Simulation summary

| Crystal | Space group | Case | Functional | Remark | Result |
|---|---|---|---|---|---|
| dipolar dissociation (DD) channel e⁻ + AlHBr2 → H⁻ + [AlBr2]⁺ + e⁻ (gas phase) | - | - | ωB97M-V//ωB97X-D3(BJ) | not checked against measurements | thermodynamic threshold energy at 0 K 10.26 eV |
| gas-phase ion-pair formation e⁻ + Sc(OMe)3 → Sc(OMe)2⁺ + OCH3⁻ + e⁻ | - | - | PBE0-D3(BJ)//ωB97X-D3(BJ) | not checked against measurements | thermodynamic threshold energy at 0 K 8.98 eV |
| Si(100)-(2×1), with one H on each dimer atom | - | band of the bend of SiH bonded to three Si (4 modes per cell) at the reacting site before the step Si-H* + HfBr4 → Si-HfBr3* + HBr, 1.2 nm² cell | r2SCAN+rVV10 | not checked against measurements; this method's intensities are noisy on Si and Ge, and weak ones by twofold or more | per-cell infrared absorption intensity for light polarized normal to the surface 1.1 km/mol |
| amorphous InGaZnO4 of low density (4.75 g/cm³) | - | O atom (bonded to 2 Ga and 1 Zn; 3.01 Å from the defect) at interstitial H (charge -1; as H on metal; nearest metals Ga at 1.6 Å, Zn at 2.1 Å, Ga at 3.2 Å, Zn at 3.4 Å and In at 3.7 Å) | LAK on r2SCAN geometries | such values missed their lab check; a learned potential made the glass; usually not the lowest form at this charge; the sign means little, as η is near 1 | C_Q(¹⁷O) 3.48 MHz |
| cyclo[CH(CH3)CH2CH2CH2CH2] adsorbed on Ir(111) | - | - | optB88-vdW//rev-vdW-DF2 | the same calculation in rev-vdW-DF2 missed its lab check | energy of adsorption (negative = exothermic) -0.87 eV; E_f (vs. CH4(g), H2(g)) 3.15 eV |
| Cu(111) whose terrace holds 4.6 Cl atoms per nm² | - | etch step *CuCl + *Cl → CuCl2(g) (the Cu is an adatom, and takes Cl from the terrace), cell area 0.88 nm² | rev-vdW-DF2//r2SCAN+rVV10 | not checked against measurements | ΔE‡ 0.12 eV; reverse reaction barrier with the products still adsorbed 0.47 eV |
| tetragonal GeO2 | - | N_O center, charge 0, spin 1/2, about C2v symmetry, nucleus: O with 3 Ge at 1.88 to 1.92 Å, 2.69 Å from the atom with the most spin, mean of 4 alike | r2SCAN on HSE06 geometries | in a test radical the isotropic part was over 25% off the all-electron value | ¹⁷O isotropic hyperfine coupling constant -7.06 MHz; oxygen-17 anisotropic hyperfine constant b, defined by A∥ = a + 2b -3.89 MHz |
| O diffusion along the Σ9 (114)[1-10] symmetric tilt grain boundary in bcc Mo | - | - | DFT (PBEsol) | the same calculation in r2SCAN missed its lab check | segregation energy relative to the most stable site in bulk Mo (negative = favourable) -2.43 eV |
| Cl + Bi system (two neutral atoms in free space) | - | lowest-energy state found, with respect to the isolated atoms | scalar-relativistic PBE0 | not checked against measurements; lacks spin-orbit coupling, which matters here | pair potential V(r) at r = 1 Å 176.7 eV; pair potential V(r) at r = 1.1 Å 118.4 eV; pair potential V(r) at r = 1.2 Å 79.91 eV; pair potential V(r) at r = 1.3 Å 53.57 eV; pair potential V(r) at r = 1.4 Å 35.29 eV; pair potential V(r) at r = 1.5 Å 22.57 eV |
| Ir5Hf3B2 | P4/mbm | r2SCAN lattice parameters and atomic positions | HSE06 + Boltzmann transport with a constant mean free path | the same calculation in r2SCAN missed its lab check; so anisotropic that a polycrystal's value can lie far from the mean; numerically unsure, as it hardly conducts in one direction | apparent carrier concentration from the magnitude of the mean Hall coefficient at 295 K 0.137 ×10²² cm⁻³ |
| the transition state of the gas-phase reaction HN(CH3)2 + Si(CH3)(OSiH3)3 → CH4 + Si(OSiH3)3(N(CH3)2) | - | singlet path; second reactant: a molecular model of a methyl; surface modeled: a low-k organosilicate | ωB97X-D3(BJ) | - | magnitude of ν_imag 1032 1/cm; r_H–Si (extra reactant–reactant bond) 2.01 Å; MBO of the extra H–Si bond between the two reactants 0.14; total Hirshfeld charge of the reactant 1 fragment 0.28 e |
| SiH2Cl2* dissociation to SiHCl2* and H* on the Co/Si-terminated CoSi(100) surface at a preadsorbed Cl coverage of 8.5 nm⁻² | - | A = 1.17 nm² | RPBE//rev-vdW-DF2 | not checked against measurements; the surface itself rearranges; it may split as it lands; the layer rearranges into a higher form than its reference, and a lower one may exist; the products may have a lower form, or attract | reaction energy with each species adsorbed separately 2.20 eV |
| gaseous MgBr(OH)⁺ | - | doublet, cation of: bromo(hydroxo)magnesium | ωB97X-D3(BJ) | - | ZPE correction 0.361 eV |
| HfSiO4 | I41/amd | vacancy of O next to interstitial H, charge 0, spin 1/2, about Cs symmetry, nucleus: Si with 4 O at 1.62 to 1.63 Å, 3.6 Å from the atom with the most spin | PBEsol on HSE06 geometries | this charge is never the stable one | atomic spin population (Voronoi partitioning) 0.011 electrons |
| the reaction Rh(acac)(cod)* → Rh(cod)* + acac* on Rh(111) precovered with 1.3 acac per nm² | - | 1.57 nm² cell, acac: acetylacetonate, cod: 1,5-cyclooctadiene | optB88-vdW//rev-vdW-DF2 | the same calculation in rev-vdW-DF2 missed its lab check on clean surfaces' barriers | Ea from the adsorbed reactant 0.40 eV; TS energy vs. gas-phase reactant -2.14 eV |
| amorphous mixed oxide of indium, gallium and zinc in the atomic proportions 3:1:2 | - | O atom (bonded to 2 In, 1 Ga and 1 Zn; 2.97 Å from the defect) at an O vacancy holding one H (charge +1; as H on metal; the missing O was bonded to 2 In and 2 Zn; nearest metals Zn at 1.9 Å, In at 2.1 Å, In at 2.9 Å, Zn at 3.1 Å and Ga at 3.1 Å) | HSE06 on r2SCAN geometries | such values missed their lab check; a learned potential made the glass | C_Q(¹⁷O) 1.44 MHz |
| CH2C(CH2)NH2* → CH2C(CH2)NH* + H* on the Si-terminated CoSi2(111) surface | - | - | harmonic transition-state theory on rev-vdW-DF2 | this method missed its lab check on barriers | log10 kf(200 °C) in s⁻¹ 5.0; log10 kf(300 °C) in s⁻¹ 6.4; log10 kf(400 °C) in s⁻¹ 7.3; lg(k_rev/s⁻¹) at 300 °C, site-normalised, unit coverages 4.2 |
| beta-Si3N4 | - | P_N center, 3-fold Si-coordinated N site, mean distance 1.74 Å, total magnetic moment 1 μB for q = -1 and 0 μB for q = -2, metastable configuration for q = -2 | DFT (r2SCAN) | one charge is never the lowest (negative U) | mass-weighted atomic displacement between the relaxed -1 and -2 charge states 2.64 amu^½ Å; peak atomic displacement for the -1/-2 charge-state pair 0.27 Å |
| Re2Al | I4/mmm | randomly placed Al atoms on Re sites, 6.2 per 100 lattice sites, or 9% of the Re sites | r2SCAN on PBEsol geometries | - | Fermi-level DOS per atom 0.44 states/(eV atom) |
| gas-phase dissociation SiMe2(nBu)⁺ → SiMe(nBu) + CH3⁺ | - | - | ωB97M-V//ωB97X-D3(BJ) | not checked against measurements | reaction energy for dissociation at 0 K 6.74 eV |
| dissociative electron attachment to gas-phase AlOF2 yielding F⁻ and AlOF | - | - | B2GP-PLYP-D3(BJ)//ωB97X-D3(BJ) | not checked against measurements | thermodynamic threshold energy at 0 K 1.50 eV |
| the hcp Ti(0001) / C54 TiSi2(001) junction | - | listed from the bottom up, matched at 19:7 surface cells, strained by up to 0.9%, each crystal's close-packed rows turned from the last one's by 11°, with a the shortest axis and c the longest | DFT (PBEsol) | the same calculation in r2SCAN missed its lab check; an idealized interface | W_adh, TiSi2 on Ti 4.09 J m-2 |
| gas-phase protolysis Pt(MeCp)(CH3)3 + CH3OH → Pt(CH3O)(MeCp)(CH3)2 + CH4 | - | - | PBE0-D3(BJ)//ωB97X-D3(BJ) | the same calculation in ωB97M-V missed its lab check on transition metals' reaction enthalpies | enthalpy of reaction at 298 K 24.2 kJ mol⁻¹ |
| OsAl | Pm-3m | N migration by the interstitial mechanism, under 1 bar each of NH3 and H2, as if the solution stayed dilute and no compound formed | RPBE + harmonic transition-state theory on rescaled r2SCAN geometries and vibrations | not checked against measurements | log10 permeability in atoms/(m·s) at 100 °C -24.3; log10 permeability in atoms/(m·s) at 400 °C -2.7; log10 permeability in atoms/(m·s) at 800 °C 7.6 |